{"compound": "wurtzite zinc oxide", "system": "Ag_Zn–In_Zn, charge +1, spin 1/2, about C1 symmetry, nucleus: Zn with 4 O at 1.96 to 1.99 Å, 3.06 Å from the atom with the most spin", "method": "DD-PBE0 on HSE06 geometries", "⁶⁷Zn quadrupolar coupling constant CQ [MHz]": 7.18, "site spin magnetisation (Voronoi-cell integration) [electrons]": 0.004}